Calculated properties

strontium pentafluoroaluminate (No. 4)
functional: DFT-r2SCAN
formation energy: -4.04 eV atom⁻¹

KNa₂BiCl₆ (No. 146)
functional: HSEsol
formation energy: -1.64 eV atom⁻¹

ordered Sr₀.₅Ca₀.₅Sb₂ (No. 6)
functional: DFT-r2SCAN
formation energy: -0.76 eV atom⁻¹

Mn₆Ge₁₁O₂₈ (No. 2)
functional: r2SCAN+U
formation energy: -1.95 eV atom⁻¹

NaBiTe₂ (No. 166)
functional: r2SCAN+rVV10
formation energy: -0.64 eV atom⁻¹

K₃LiGeO₄ (No. 5)
functional: DFT-r2SCAN
formation energy: -1.91 eV atom⁻¹

TlBO₃ (No. 167)
functional: DFT-PBE
formation energy: -1.52 eV atom⁻¹

Ba₂AuGe₃ (No. 69)
functional: DFT-r2SCAN
formation energy: -0.73 eV atom⁻¹